Computed values

We ran LDA on Ni2CN in P4/mmm, tetragonal and found that its energy of formation is 0.7 eV/atom.